Computed values

[OFR2] CdMgS2 (P-4m2, No. 115), substitutional Cu on the Mg site, site fraction 1/8 (remark: doubtful: it includes the strain energy of another functional's geometry): substitution energy = 3.23 eV
[optPBE-vdW] Au6ZrMg (C2/m, No. 12), substitutional Hf on the Zr site, site fraction 1/4: substitution energy = 0.12 eV
[MACE-MPA-0 (machine-learned potential)] cubic InN, substitutional P on the In site, site fraction 1/16: substitution energy = -0.18 eV
[HSE06] Co2In3 (P-3m1), Ni substituting for Co, 1 in 12 (remark: doubtful: it includes the strain energy of another functional's geometry): substitution energy = -2.56 eV
[PBEsol] YIrZn (Cmcm), Pt substituting for Ir, 1 in 12: substitution energy = -0.91 eV
[r2SCAN] In2Pd8La (P-1, No. 2), substitutional Ni on the Pd site (site 4 of 4), site fraction 1/24: substitution energy = 1.05 eV
[r2SCAN] AlGa3BAs5 (Imm2, No. 44), substitutional Be on the Al site, site fraction 1/5: substitution energy = 0.88 eV
[r2SCAN] SrMg4AgZn2 (R-3m), In substituting for Ag, 1 in 4: substitution energy = 0.19 eV
[BLYP] Nb6Mg3O11 (P-3m1, No. 164), substitutional Rh on the Mg site (4-fold site), site fraction 1/6 (remark: doubtful: it includes the strain energy of another functional's geometry): substitution energy = 6.14 eV
[LDA] Ra2TeF2 (I4/mmm, No. 139), substitutional Sb on the Te site, site fraction 1/5 (remark: doubtful: the cell's symmetry or starting geometry may have kept it from a lower structure): substitution energy = 2.45 eV
[r2SCAN] AlW6Ta (P4/mmm, No. 123), substitutional Si on the Al site, site fraction 1/4: substitution energy = 0.13 eV
[r²SCAN+rVV10] Pt2Nb (Immm, No. 71), substitutional Cd on the Nb site, site fraction 1/9 (remark: doubtful: it includes the strain energy of another functional's geometry): substitution energy = 2.35 eV
[r²SCAN+rVV10] Sr3Pt7Zn2 (C2/m), In substituting for Zn, 1 in 6: substitution energy = 0.35 eV
[N12] Ga6P5As (P31m, No. 157), substitutional S on the P site (site 2 of 2), site fraction 1/15 (remark: doubtful): substitution energy = 0.67 eV
[PET-OMat-S (machine-learned potential)] β-PbO (Pbcm, No. 57), substitutional Ir on the Pb site, site fraction 1/16 (remark: doubtful: it includes the strain energy of another functional's geometry): substitution energy = 3.43 eV
[r2SCAN] sillimanite (Al2SiO5), substitutional Cu on the Al site (6-fold site), site fraction 1/8: substitution energy = 7.49 eV
[r2SCAN] Ti5Pt3 (Cmmm), Co substituting for Pt (next to 4 Pt and 8 Ti), 1 in 12: substitution energy = 1.59 eV
[HSE06] La2RuNi3 (R-3m), Zr substituting for La, 1 in 8: substitution energy = -0.10 eV
[r²SCAN+SOC] δ-WN (P-6m2), Cd substituting for W, 1 in 18: substitution energy = 0.37 eV
[r²SCAN+SOC] Ga12PtY4 (Im-3m, No. 229), substitutional Sn on the Ga site (12-fold site), site fraction 1/24 (remark: doubtful: it includes the strain energy of another functional's geometry): substitution energy = 0.71 eV
[PBEsol] CuPt7 (Fm-3m, No. 225), substitutional Pd on the Cu site, site fraction 1/4 (remark: doubtful): substitution energy = 0.54 eV
[LDA] AlIn2N3 (P3m1, No. 156), substitutional C on the N site (site 2 of 6), site fraction 1/18 (remark: doubtful: it includes the strain energy of another functional's geometry): substitution energy = 3.67 eV
[r²SCAN+SOC] Ti2PtNiGe2 (P-4m2), Si substituting for Ge, 1 in 8 (remark: doubtful: it includes the strain energy of another functional's geometry): substitution energy = -0.24 eV
[HSE06] SnTa3 (P4/mmm, No. 123), substitutional As on the Sn site, site fraction 1/8: substitution energy = -0.25 eV
[PBEsol] Cu2HgSiS4 (Pmn21), C substituting for S (site 1 of 3), 1 in 16: substitution energy = 3.69 eV
[LDA] Al8Ga3La3 (Immm, No. 71), substitutional Hg on the Ga site (10-fold site), site fraction 1/9 (remark: doubtful: it includes the strain energy of another functional's geometry): substitution energy = -0.13 eV
[PBEsol] USb2 (P4/nmm, No. 129), substitutional Sn on the Sb site (8-fold site), site fraction 1/16: substitution energy = 0.17 eV
[r2SCAN] TiCr2 (Fd-3m), Mn substituting for Ti, 1 in 8: substitution energy = 1.10 eV
[r²SCAN+D3(BJ)] Bi2ScLaO6 (R3, No. 146), substitutional P on the O site (site 2 of 2), site fraction 1/24 (remark: doubtful: it includes the strain energy of another functional's geometry): substitution energy = 5.35 eV
[MS-B86bl] YTiNO2 (I212121), As substituting for N, 1 in 8 (remark: doubtful: it includes the strain energy of another functional's geometry): substitution energy = 4.21 eV
[r2SCAN] Mg2Cd3Se5 (I-4m2), I substituting for Se (site 1 of 3), 1 in 25: substitution energy = 1.38 eV
[PBEsol] SnSi3CGe3 (Pm), Bi substituting for Ge (site 3 of 6), 1 in 12: substitution energy = 1.37 eV